DFT results

When tetragonal Mg2NaRbP2 (P4mm, #99) is calculated with PBEsol (remark: without LO-TO splitting), the maximum zone-center phonon frequency (no LO-TO splitting) is 347 cm⁻¹. We ran PET-OMat-S+D3(BJ) (machine-learned potential) on rhombohedral ZnCd3STe3 (R3m, #160) (ε_biax = -1.5% in the (11-20) plane) (remark: without LO-TO splitting) and found that its maximum zone-center phonon frequency (no LO-TO splitting) is 274 cm⁻¹. When YLaAgCu (F-43m) is calculated with PBEsol (remark: without LO-TO splitting), the maximum zone-center phonon frequency (no LO-TO splitting) is 127 cm⁻¹. When GaAlB3N5 (R3m) (+1.5% biaxial strain in the (0001) plane) is calculated with r²SCAN (remark: without LO-TO splitting), the maximum zone-center phonon frequency (no LO-TO splitting) is 1231 cm⁻¹.